{"compound": "single Mn atom on suspended single-layer 1H-MoTe2 with one V_Te in the top face", "method": "r²SCAN+rVV10", "remark": "this method missed its lab check", "binding energy (at its deepest site, against the free atom, positive if bound) [eV]": 3.77, "energy relative to bulk Mn (at its deepest site) [eV]": -0.32, "energy relative to an adatom on the pristine sheet (at its deepest site) [eV]": -2.92}